formula & symmetry & system & theory & remark & result \\
\hline
amorphous In-Zn-O with In:Zn = 2:1 & - & O atom (bonded to 3 In and 1 Zn; 3.08 Å from the defect) at an O vacancy (charge 0; the missing O was bonded to 1 In and 2 Zn; nearest metals Zn at 1.7 Å, In at 1.8 Å, Zn at 2.4 Å, In at 3.5 Å and In at 3.5 Å) & r2SCAN meta-GGA & not checked against measurements; a learned potential made the glass; includes a lasting rearrangement of the glass; with the core hole its sign may differ & O 1s BE shift (initial state only) vs. mean O BE of the defect-free film 0.06 eV; initial-state chemical shift of the O 1s XPS binding energy from the same atom's defect-free value -0.17 eV \\
N_O near the a-HfO$_2$/a-SiO$_2$ interface & - & 1.3 Å into the amorphous HfO2 from interface 1, at a site bonded to 3 Hf & HSE06 hybrid DFT & one site in one model; a metastable level; includes a wider rearrangement of the stack; an unsure charge correction; this method missed its lab check; includes rebonding & vertical CTL (+3 → +2) referenced to the VBM of a-HfO$_2$ 3.25 eV; Franck-Condon shift in the final state of the +3 → +2 charge transition 1.98 eV; vertical CTL (+2 → +3) referenced to the VBM of a-HfO$_2$ -0.17 eV; Franck-Condon shift in the final state of the +2 → +3 charge transition 1.43 eV; ΔQ (+3/+2) 7.2 amu^½ Å \\
amorphous SiO2 with 4.1 F per nm² & - & etch step (*O)2SiF2 + CF4(g) → (*O)SiF3 + *OCF3 (CF4 breaking the Si-O back bond; once the site has reacted with 1 HF), at the Si that starts bonded to F at 1.56, F at 1.57, O at 1.60 and O at 1.60 Å, whose 1.60 Å bond breaks, 1.45 nm² cell & HSE06-D3(BJ)//r²SCAN+rVV10 & not checked against measurements; one patch of a glass that a learned potential made; one site of one small amorphous model; the surface is metastable, as it has a lower form & adsorption energy ΔE$_{ads}$ of the unreacted species (more negative = more strongly bound) -0.18 eV; ΔE$_{rxn}$ from isolated reactants to product -0.15 eV; reaction energy from separated reactants to product at the most favorable site found -0.25 eV \\
Os–Hg pair (neutral atoms, isolated) & - & lowest electronic state found, relative to the separate atoms & scalar-relativistic Hartree-Fock & not checked against measurements; lacks spin-orbit coupling, which matters here & interatomic potential at 2 Å 6.697 eV; interatomic potential at 2.2 Å 3.080 eV; interatomic potential at 2.4 Å 1.550 eV; interatomic potential at 2.6 Å 0.945 eV \\
amorphous In-Ga-Zn-O (In:Ga:Zn = 1:1:2) & - & O atom (bonded to 1 In and 2 Zn; 3.26 Å from the defect) at interstitial H (charge -1; as a hydroxyl; nearest metals Zn at 2.2 Å, In at 2.4 Å, Zn at 2.4 Å, Zn at 2.7 Å and Zn at 3.0 Å) & r2SCAN meta-GGA & such values missed their lab check; a learned potential made the glass; it may ionize in a larger cell; metals trap two of the electrons, and in HSE06 such forms are almost never as stable as charge +1 & oxygen-17 quadrupolar coupling C_Q 4.89 MHz; EFG asymmetry parameter η 0.50 \\
amorphous In-Zn-O with In:Zn = 1:3 & - & Zn atom (bonded to 4 O; 3.42 Å from the defect) at interstitial H (charge -1; as a hydroxyl; nearest metals Zn at 2.4 Å, Zn at 2.7 Å, Zn at 2.7 Å, In at 2.8 Å and In at 2.9 Å) & HSE06 on r²SCAN geometries & such values missed their lab check; a learned potential made the glass; it may ionize in a larger cell; metals trap two of the electrons, and in HSE06 such forms are almost never as stable as charge +1; includes a lasting rearrangement of the glass & ⁶⁷Zn NQCC (C_Q) -19.7 MHz \\
shorted capacitor of tetragonal (P4mm) BaTiO$_3$ (001) on SrO-ended SrRuO$_3$(001) and under SrO-ended SrVO$_3$(001) & - & 17 cation planes thick, ending in TiO2, cubic perovskite SrRuO3 and cubic perovskite SrVO3 strained to fit the film, abrupt single-domain model, polarized away from the top interface & HSE06 band edges on the r²SCAN+rVV10 line-up & this method missed its lab check; sensitive to spin; a band edge is near the Fermi level in r2SCAN+rVV10, so carriers may spill into the film & electron barrier Φ$_e$ at the interface with negative bound polarization charge 0.94 eV; conduction-band offset from the electrode Fermi level (P toward the interface) 0.59 eV; E$_F$ − E$_V$ at the interface that the polarisation points away from 2.38 eV; hole Schottky barrier height with polarization pointing toward the interface 2.73 eV \\
3C-SiC & F-43m & P on Si's site next to a vacancy of Si, 3C polytype, charge 0, spin 3/2, about Cs symmetry, nucleus: P with 4 C at 1.75 to 1.84 Å, part of the defect, 4.91 Å from the atom with the most spin & DD-PBE0 on HSE06 geometries & - & N↑ − N↓ in the atom's Voronoi cell 0.010 electrons \\
one adsorbed Ta atom on a (111)-oriented Pt substrate compressed by 1.5% along both in-plane directions & - & - & r²SCAN+rVV10 & the program warned about an electronic state & adatom–Pt bond length (shortest) at the lowest-barrier diffusion transition state 2.33 Å; adatom z coordinate at the saddle point of the easiest hop, with the clean surface's topmost atom at z = 0 1.70 Å; Bader charge at the saddle point for the most favorable hop 1.46 e; absolute Hirshfeld spin moment of the adatom at the saddle point of the easiest hop 0.00 μ_B \\
amorphous Ga-Zn-O with Ga:Zn = 2:1 & - & O atom (bonded to 1 Ga and 2 Zn at 1.84 to 1.97 Å), defect-free, quenched sample 8 & LAK on r²SCAN geometries & such values missed their lab check; a learned potential made the glass & oxygen-17 quadrupolar coupling C_Q 3.38 MHz \\
amorphous In-Ga-Zn oxide (In:Ga:Zn = 1:4:1) & - & Zn atom (bonded to 3 O; to 4 O without the defect; 1.92 Å from the defect) at an O vacancy (charge 0; the missing O was bonded to 1 Ga and 2 Zn; nearest metals Zn at 1.5 Å, Ga at 1.7 Å, Zn at 1.9 Å, Ga at 3.2 Å and In at 3.6 Å) & r2SCAN meta-GGA & not checked against measurements; a learned potential made the glass; includes a lasting rearrangement of the glass; with the core hole its sign may differ & Zn 1s BE shift (initial state only) vs. mean Zn BE of the defect-free film 1.00 eV; initial-state chemical shift of the Zn 1s XPS binding energy from the same atom's defect-free value 0.68 eV \\
pristine (110) face of RuAl & - & ordered monolayer of the alcohol C10H5F17O (R-OH → RO* + ½ H2, R = 1H,1H,2H,2H-perfluorodecyl), 2.28 molecules per nm², 2 per cell & optB88-vdW on rev-vdW-DF2 geometries & not checked against measurements; r2SCAN+rVV10's magnetism here may be an artefact & monolayer formation energy per molecule from the uncoated substrate and the vapor (negative values favorable) -2.15 eV \\
surface reaction CH$_3$Br_ads → CH$_3$_ads + Br_ads on HfN(100), Hf/N termination & - & - & r²SCAN+rVV10//rev-vdW-DF2 & the same calculation in rev-vdW-DF2 missed its lab check; no saddle, as the path falls straight to the products; a reactant or product has no intact minimum & highest energy on the proposed pathway, relative to the vapor-phase reactant -1.09 eV \\
Mo & Im$\bar{3}$m, #229 & ordered substitutional alloy with Mg occupying 1/16 of the Mo sites, neutral Mo15Mg cell of symmetry Pm-3m & r2SCAN meta-GGA & - & average lattice parameter a referred to the host unit cell 3.154 Å \\
bixbyite Y$_2$O$_3$ & - & complex formed by substitutional Al on the Y site and an O self-interstitial (Al$_{\mathrm{Y}}$–O$_{\mathrm{i}}$), charge +1, spin 1/2, on the Y site with 6 O at a mean 2.28 Å, about C1 symmetry & r²SCAN on HSE06 geometries & this charge is never the stable one & sum of Al atomic spin populations 0.00 electrons; sum of O atomic spin populations 1.03 electrons; sum of Y atomic spin populations -0.03 electrons \\
arsenic-vacancy–fluorine complex near the interface of Al$_2$O$_3$-capped cation-terminated In$_{0.5}$Ga$_{0.5}$As(001) & - & 7.9 Å into the In0.5Ga0.5As from interface 1, the upper cation-terminated (001) face of In0.5Ga0.5As against Al2O3 & HSE06 hybrid DFT & one site in one model; one charge is only metastable; this method missed its lab check & (+2/+1) charge transition level above the VBM of In$_{0.5}$Ga$_{0.5}$As 0.59 eV; (+1/0) charge transition level above the VBM of In$_{0.5}$Ga$_{0.5}$As -0.03 eV \\
TiN(111) with NH adsorbed at 100% of the lattice positions that the next N atoms would occupy & - & surface N atom (bonded to 3 Ti, and to Si of the adsorbate; 0.1 Å above the adsorbate-free surface's top heavy atom) beside the adsorbed product of the step N-H* + SiH2Cl2 → N-SiH2Cl* + HCl, coverage 1.08 per nm² & r²SCAN+rVV10 & an idealized termination; the product may have lower forms & min. N-Ti bond distance 2.06 Å; distance from N to its farthest bonded Ti neighbor 2.09 Å; nitrogen–silicon bond distance to the adsorbate 1.68 Å \\
slab model of the antipolar orthorhombic Pbca HfO$_2$ (210) surface (free-standing, 8 cation layers) & - & indexed on a 10.0 × 5.2 × 5.0 Å cell, with 3 H2O taken up on each face per 73 Å² cell & r²SCAN+rVV10 & not checked against measurements & in-plane surface stress τ in the direction of the 5.04 Å cell vector (positive in tension) -1.38 N/m; surface stress τ transverse to the 5.04 Å unit-cell edge (τ > 0 tensile) 0.56 N/m; absolute value of the shear surface stress τ$_{xy}$ with x parallel to the 5.04 Å lattice vector 0.00 N/m \\
amorphous Ga-Zn-O with Ga:Zn = 1:5 & - & Zn atom (neighbours O at 1.94, 1.95 and 1.97 Å; H at 1.79 Å; nearest metal Zn at 3.04 Å; 1.79 Å from the defect) at an O vacancy holding one H (charge 0; as H on metal; the missing O was bonded to 1 Ga and 3 Zn; nearest metals Zn at 1.6 Å, Ga at 1.9 Å, Zn at 2.3 Å, Zn at 2.3 Å and Ga at 3.2 Å) & HSE06 on r²SCAN geometries & not checked against measurements; a learned potential made the glass; it may ionize in a larger cell; the isotropic part lacks core polarization; this form is never the stable one in HSE06 & isotropic ⁶⁷Zn hyperfine coupling constant 33.2 MHz; ⁶⁷Zn HFC tensor principal value of least magnitude 29.1 MHz; ⁶⁷Zn HFC tensor principal value of intermediate magnitude 30.6 MHz; ⁶⁷Zn hyperfine tensor eigenvalue of greatest magnitude 40.0 MHz \\
wurtzite CdSe & - & substitutional I on the Se site (I$_{\mathrm{Se}}$) & DD-RSH-CAM + a hydrogenic model with r²SCAN's band mass & spin-orbit coupling matters here, and is left out; this method missed its lab check & (+1/0) charge transition level above the VBM 2.09 eV; (+1/0) charge transition level below the CBM 0.02 eV \\
Ru(Me-amd)(CO)2 adsorbed on Ru(10-15) precovered with 17.7 Si per nm² & - & 1.69 nm² cell, Me-amd: N,N'-dimethylacetamidinate & RPBE//rev-vdW-DF2 & the same calculation in rev-vdW-DF2 missed its lab check on clean surfaces; the surface itself rearranges; the layer rearranges into a lower form than its reference; the layer is metastable & formation energy w.r.t. Ru(s) + CH$_4$(g) + NH$_3$(g) + H$_2$O(g) + H$_2$(g) 7.82 eV; change in adsorption energy relative to the clean surface (positive = weaker binding) 0.56 eV \\
hcp Co & - & V$_{\mathrm{Co}}$-mediated Re$_{\mathrm{Co}}$ diffusion, path: the lowest for long-range travel & RPBE & - & migration barrier 0.83 eV \\
(0001) surface of α-Al$_2$O$_3$, hydroxylated with 15.3 bridging OH per nm² & - & reaction O-H* + Al2Cl6 → O-Al2Cl5* + HCl (first ligand exchange), 1.37 nm² cell & rev-vdW-DF2//r²SCAN+rVV10 & r2SCAN+rVV10 missed its lab check on barriers; a barrierless path may exist; a higher saddle may lie on the way; other bonds change too; the path ends above the lowest product, and the step's own rise may be far lower & overall energy barrier including desorption (largest rise from any state to a subsequent one) 1.18 eV \\
HfO$_2$ in the antipolar Pbca structure, dual-substituted on the cation sublattice with 6.25% Mg and 6.25% Mo & - & stress-free, one quasi-random Hf28Mg2Mo2O64 cell & r²SCAN+rVV10 & not checked against measurements & energy difference from the polar Pca2_1 phase, E − E(Pca2_1) -11.3 meV per formula unit \\